r2SCAN+rVV10 run on Ac11RaSb4Te8 in Pmmm finished: incompressibility = 53 GPa
G0W0 with spin-orbit coupling run on In7AlAs8 in F-43m finished: calculated Eg = 0.59 eV
DFT-r2SCAN run on Y8AlSi2O20As in P1, neutral missing oxygen atom finished: change in total supercell magnetisation on introducing a vacancy = 0.00 μB
DFT-r2SCAN run on TiTlSbO6 in P312 finished: volume = 12.3 A^3/atom
DFT-r2SCAN run on Cs2LiAlAs2 in Ibam finished: volume = 29.4 A^3/atom
DFT-r2SCAN run on GdTiTaO6 (gadolinium titanium tantalate) in Pnc2 finished: calculated Eg = 3.90 eV
DFT-r2SCAN run on RbPaO3 in Pm-3m, (100) surface (remark: may be polar) finished: γ_surf = 1.37 J m⁻²
DFT-r2SCAN run on Sn3Zr2Hf4N4 in P-6m2 finished: density = 10.49 g/cm³, energy relative to the most stable decomposition products = 135 meV atom⁻¹, cohesive energy = 6.30 eV atom⁻¹, Fermi-level density of states = 0.36 per eV per atom
r2SCAN+U+rVV10 run on Sr2CuO2I2 in P4/mnc finished: net magnetic moment μ = 0.00 μB per atom
DFT-r2SCAN run on Eu2Pt2O7 in Fd-3m finished: density = 9.79 g/cm³, energy relative to the most stable decomposition products = -144 meV atom⁻¹, cohesive energy = 5.15 eV atom⁻¹
DFT-r2SCAN run on Ti2CS2 in P-3m1 finished: net magnetic moment μ = 0.00 μB per atom
DFT-r2SCAN run on CdPt in P2_13 finished: net magnetic moment μ = 0.00 μB per atom
r2SCAN+rVV10 run on MoTeSe in P-6m2 finished: enthalpy of formation = -0.50 eV atom⁻¹
DFT-r2SCAN run on VBi2O5 in I4mm finished: enthalpy of formation = -1.78 eV atom⁻¹
DFT-r2SCAN run on TlPbIn9Hf3B14O42 in R3 finished: net magnetic moment μ = 0.00 μB per atom
DFT-r2SCAN run on V7Mn6Fe2 in P4/mmm finished: net magnetic moment μ = 0.30 μB per atom
r2SCAN+U run on VTiSr2O6 in I4/mmm finished: enthalpy of formation = -3.20 eV atom⁻¹
DFT-PBEsol run on In2TaTi2C2 in R-3m finished: enthalpy of formation = -0.65 eV atom⁻¹
r2SCAN+rVV10 run on Nb2Sr5O10 in Pc finished: volume = 14.6 A^3/atom
HSE06 with spin-orbit coupling run on SnKSbO3 in P2_13 finished: Eg,dir − Eg (HSE06+SOC) = 0.01 eV, SOC-induced band gap narrowing (HSE06) = 0.16 eV
r2SCAN+rVV10 run on Cd2TlLiTe4 in I-42m finished: net magnetic moment μ = 0.00 μB per atom
a learned potential, harmonic, on a structure that the potential relaxed and DFT didn't run on Rh3Cs2Se4 in Fmmm finished: minimum optical mode frequency at Γ from a machine-learning force field (MLFF, imaginary modes negative) = -82 cm^-1, highest Γ-point phonon frequency without LO-TO splitting (machine-learning potential) = 253 cm^-1, MLIP-predicted frequency of the softest cell-doubling mode (negative for an unstable mode) = -82 cm^-1, most negative phonon frequency (MLIP, 0 if no imaginary modes) = -82 cm^-1, highest phonon frequency from a machine-learned interatomic potential = 256 cm^-1
r2SCAN+rVV10 run on SnAlNaP2 in R3m finished: modulus of rigidity (G) = 28 GPa, Young modulus = 70 GPa
DFT-r2SCAN run on HfCdBa2O5 in Pnma finished: incompressibility = 107 GPa